An O atom (bonded to 3 In; 2.81 Å from the defect) at interstitial H (charge -1; as a hydroxyl; nearest metals In at 2.6 Å, In at 2.7 Å, In at 3.0 Å, In at 3.1 Å and In at 3.2 Å) in amorphous In2O3 (a-In2O3) was studied in LAK on r2SCAN geometries (remark: such values missed their lab check; a learned potential made the glass; it may ionize in a larger cell; metals trap two of the electrons, and in HSE06 such forms are almost never as stable as charge +1; includes a lasting rearrangement of the glass), where its quadrupole coupling C_Q of ¹⁷O equals 4.91 MHz. An O atom (bonded to 1 Ga and 2 Zn; 2.69 Å from the defect) at an O vacancy holding two H (charge 0; as two H on metals; the missing O was bonded to 2 In, 1 Ga and 1 Zn; nearest metals Ga at 1.7 Å, Zn at 2.0 Å, In at 2.2 Å, In at 2.6 Å and Zn at 3.3 Å) in InGaZnO4 (amorphous, quench rate = 3 K/ps) was studied in DFT-r2SCAN (remark: such values missed their lab check; a learned potential made the glass), where its quadrupole coupling C_Q of ¹⁷O equals 5.91 MHz and its field-gradient asymmetry η equals 0.23. Within DFT-r2SCAN, an O atom (bonded to 3 In; 3.94 Å from the defect) at an O vacancy holding one H (charge -1; as H on metal; the missing O was bonded to 3 In; nearest metals In at 2.0 Å, In at 2.0 Å, In at 2.2 Å, In at 3.3 Å and In at 3.8 Å) in amorphous InZnO_x (In/Zn = 2/1) (remark: such values missed their lab check; a learned potential made the glass; the structure isn't a minimum in HSE06; it may ionize in a larger cell; metals trap two of the electrons, and in HSE06 such forms are almost never as stable as charge +1; includes a lasting rearrangement of the glass) is found to have a quadrupole coupling C_Q of ¹⁷O of 4.54 MHz and a field-gradient asymmetry η of 0.48. An O atom (bonded to 2 In, 1 Ga and 1 Zn at 1.89 to 2.32 Å) in a-In–Ga–Zn–O with cation ratio In:Ga:Zn = 4:2:3 (sample 3, generated by quenching, no defect introduced) was studied in r2SCAN with semicore states (remark: such values missed their lab check; a learned potential made the glass; the sign means little, as η is near 1), where its quadrupole coupling C_Q of ¹⁷O equals -2.22 MHz. Within LAK on r2SCAN geometries, an O atom (bonded to 2 In and 2 Zn; 3.83 Å from the defect) at interstitial H (charge -1; as H on metal; nearest metals Zn at 1.7 Å, In at 1.8 Å, In at 3.1 Å, Zn at 3.1 Å and In at 3.3 Å) in amorphous InZnO_x (In/Zn = 1/1) (remark: such values missed their lab check; a learned potential made the glass; usually not the lowest form at this charge; includes a lasting rearrangement of the glass) is found to have a quadrupole coupling C_Q of ¹⁷O of 2.47 MHz. An O atom (bonded to 1 In, 1 Ga and 1 Zn; 3.09 Å from the defect) at an O vacancy holding two H (charge +2; as one H on metal and a hydroxyl; the missing O was bonded to 2 In and 1 Ga; nearest metals Ga at 1.9 Å, In at 2.1 Å, In at 2.2 Å, Ga at 3.2 Å and Ga at 3.2 Å) in amorphous In-Ga-Zn oxide (In:Ga:Zn = 1:3:2) was studied in DFT-r2SCAN (remark: such values missed their lab check; a learned potential made the glass), where its quadrupole coupling C_Q of ¹⁷O equals 4.58 MHz and its field-gradient asymmetry η equals 0.65. An O atom (bonded to 4 Zn at 1.87 to 2.14 Å) in a-In–Ga–Zn–O with cation ratio In:Ga:Zn = 1:1:4 (sample 1, generated by quenching, no defect introduced) was studied in LAK on r2SCAN geometries (remark: such values missed their lab check; a learned potential made the glass; the sign means little, as η is near 1), where its quadrupole coupling C_Q of ¹⁷O equals -3.18 MHz. An O atom (bonded to 4 Zn; 3.83 Å from the defect) at interstitial H (charge -1; as H on metal; nearest metals Zn at 1.7 Å, Zn at 1.7 Å, Zn at 2.6 Å, Zn at 2.6 Å and Zn at 2.7 Å) in amorphous In-Zn oxide (In:Zn = 1:3) was studied in DFT-r2SCAN (remark: such values missed their lab check; a learned potential made the glass; usually not the lowest form at this charge), where its quadrupole coupling C_Q of ¹⁷O equals -2.36 MHz and its field-gradient asymmetry η equals 0.70. Within DFT-r2SCAN, an O atom (bonded to 1 In and 3 Zn; 3.73 Å from the defect) at interstitial H (charge -1; as H on metal; nearest metals In at 1.9 Å, In at 2.0 Å, Zn at 3.1 Å, Zn at 3.2 Å and In at 3.3 Å) in a-In–Ga–Zn–O with cation ratio In:Ga:Zn = 2:1:2 (remark: such values missed their lab check; a learned potential made the glass; the structure isn't a minimum in HSE06; usually not the lowest form at this charge) is found to have a quadrupole coupling C_Q of ¹⁷O of -3.07 MHz and a field-gradient asymmetry η of 0.17. Within LAK on r2SCAN geometries, an O atom (bonded to 2 In and 1 Zn; 3.01 Å from the defect) at an O vacancy holding two H (charge +2; as one H on metal and a hydroxyl; the missing O was bonded to 2 In, 1 Ga and 1 Zn; nearest metals In at 2.0 Å, In at 2.2 Å, Ga at 2.2 Å, Zn at 2.9 Å and Ga at 3.4 Å) in a-In–Ga–Zn–O with cation ratio In:Ga:Zn = 3:1:2 (remark: such values missed their lab check; a learned potential made the glass) is found to have a quadrupole coupling C_Q of ¹⁷O of 4.25 MHz. Within HSE06 on r2SCAN geometries, an O atom (bonded to 2 Ga and 2 Zn; 2.78 Å from the defect) at an O vacancy holding two H (charge +2; as one H on metal and a hydroxyl; the missing O was bonded to 2 Ga and 1 Zn; nearest metals Ga at 1.8 Å, Ga at 1.9 Å, Zn at 2.3 Å, Zn at 2.7 Å and Zn at 3.6 Å) in amorphous GaZnO_x (Ga/Zn = 1/2) (remark: such values missed their lab check; a learned potential made the glass) is found to have a quadrupole coupling C_Q of ¹⁷O of -3.70 MHz. An O atom (bonded to 2 In, 1 Ga and 1 Zn; 2.81 Å from the defect) at interstitial H (charge +1; as a hydroxyl; nearest metals In at 2.6 Å, Ga at 2.6 Å, In at 2.6 Å, Ga at 2.6 Å and In at 2.9 Å) in amorphous In-Ga-Zn oxide (In:Ga:Zn = 2:1:1) was studied in LAK on r2SCAN geometries (remark: such values missed their lab check; a learned potential made the glass; includes a lasting rearrangement of the glass), where its quadrupole coupling C_Q of ¹⁷O equals -1.66 MHz. An O atom (bonded to 3 In and 1 Ga; 3.35 Å from the defect) at an O vacancy holding one H (charge -1; as H on metal; the missing O was bonded to 2 In and 1 Ga; nearest metals In at 2.0 Å, In at 2.0 Å, In at 3.4 Å, In at 3.4 Å and In at 3.5 Å) in amorphous InGaO_x (In/Ga = 3/1) was studied in HSE06 on r2SCAN geometries (remark: such values missed their lab check; a learned potential made the glass; metals trap two of the electrons, and in HSE06 such forms are almost never as stable as charge +1), where its quadrupole coupling C_Q of ¹⁷O equals 1.93 MHz. Within HSE06 on r2SCAN geometries, an O atom (bonded to 2 In and 1 Ga; 1.96 Å from the defect) at an O vacancy (charge +2; the missing O was bonded to 1 In and 2 Ga; nearest metals Ga at 1.8 Å, Ga at 2.2 Å, In at 2.7 Å, Ga at 3.5 Å and Ga at 3.5 Å) in amorphous In-Ga oxide (In:Ga = 1:2) (remark: such values missed their lab check; a learned potential made the glass; includes a lasting rearrangement of the glass) is found to have a quadrupole coupling C_Q of ¹⁷O of 5.68 MHz. An O atom (bonded to 2 Ga and 1 Zn at 1.82 to 1.97 Å) in a-In–Ga–Zn–O with cation ratio In:Ga:Zn = 1:2:1 (sample 3, generated by quenching, no defect introduced) was studied in HSE06 on r2SCAN geometries (remark: such values missed their lab check; a learned potential made the glass), where its quadrupole coupling C_Q of ¹⁷O equals 5.44 MHz. Within LAK on r2SCAN geometries, an O atom (bonded to 3 Zn; to 4 Zn without the defect; 2.08 Å from the defect) at an O vacancy (charge +2; the missing O was bonded to 1 In and 3 Zn; nearest metals Zn at 2.0 Å, Zn at 2.0 Å, Zn at 2.3 Å, In at 2.4 Å and In at 3.3 Å) in amorphous In-Ga-Zn oxide (In:Ga:Zn = 1:1:2) (remark: such values missed their lab check; a learned potential made the glass; includes a lasting rearrangement of the glass) is found to have a quadrupole coupling C_Q of ¹⁷O of 3.89 MHz. Within LAK on r2SCAN geometries, an O atom (bonded to 2 Ga and 1 Zn; 3.22 Å from the defect) at interstitial H (charge +1; as a hydroxyl; nearest metals Ga at 2.4 Å, In at 2.6 Å, In at 2.6 Å, Zn at 2.7 Å and Zn at 2.9 Å) in amorphous In-Ga-Zn oxide (In:Ga:Zn = 1:3:6) (remark: such values missed their lab check; a learned potential made the glass) is found to have a quadrupole coupling C_Q of ¹⁷O of 4.62 MHz. An O atom (bonded to 3 In and 1 Zn at 2.05 to 2.28 Å) in amorphous InZnO_x (In/Zn = 5/1) (sample 1, generated by quenching, no defect introduced) was studied in DFT-r2SCAN (remark: such values missed their lab check; a learned potential made the glass), where its quadrupole coupling C_Q of ¹⁷O equals -2.98 MHz and its field-gradient asymmetry η equals 0.57. An O atom (bonded to 2 In and 1 Ga; 3.51 Å from the defect) at interstitial H (charge +1; as a hydroxyl; nearest metals Zn at 2.5 Å, In at 2.7 Å, Zn at 2.7 Å, In at 2.8 Å and Zn at 2.8 Å) in a-In–Ga–Zn–O with cation ratio In:Ga:Zn = 3:1:1 was studied in LAK on r2SCAN geometries (remark: such values missed their lab check; a learned potential made the glass), where its quadrupole coupling C_Q of ¹⁷O equals 3.50 MHz. An O atom (of a hydroxyl; neighbours Zn at 1.98 Å (which has 4 O), In at 2.17 Å (4 O), In at 2.21 Å (6 O); H at 1.012 Å; 1.01 Å from the defect) at interstitial H (charge -1; as a hydroxyl; nearest metals Zn at 2.4 Å, Ga at 2.5 Å, In at 2.7 Å, In at 2.7 Å and In at 2.7 Å) in a-In–Ga–Zn–O with cation ratio In:Ga:Zn = 2:1:3 was studied in DFT-r2SCAN (remark: such values missed their lab check; a learned potential made the glass; metals trap two of the electrons, and in HSE06 such forms are almost never as stable as charge +1; includes a lasting rearrangement of the glass), where its quadrupole coupling C_Q of ¹⁷O equals -3.19 MHz and its field-gradient asymmetry η equals 0.38. An O atom (bonded to 3 Ga and 1 Zn; to 2 Ga and 1 Zn without the defect; 2.83 Å from the defect) at interstitial H (charge -1; as H on metal; nearest metals Ga at 1.6 Å, Zn at 1.8 Å, Ga at 2.9 Å, Ga at 3.2 Å and Zn at 3.2 Å) in amorphous GaZnO_x (Ga/Zn = 2/1) was studied in LAK on r2SCAN geometries (remark: such values missed their lab check; a learned potential made the glass; usually not the lowest form at this charge; includes a lasting rearrangement of the glass), where its quadrupole coupling C_Q of ¹⁷O equals 2.97 MHz. Within DFT-r2SCAN, an O atom (bonded to 2 In and 2 Zn at 1.91 to 2.26 Å) in a-In–Ga–Zn–O with cation ratio In:Ga:Zn = 5:1:6 (sample 2, generated by quenching, no defect introduced) (remark: such values missed their lab check; a learned potential made the glass) is found to have a quadrupole coupling C_Q of ¹⁷O of 2.97 MHz and a field-gradient asymmetry η of 0.38.